At the CCSD(T)//ωB97X-D3(BJ) level, the gas-phase dissociation SiH2(NH2) → SiH2 + NH2 (remark: not checked against measurements) shows a ΔE$_{diss}$(0 K) of 3.41 eV.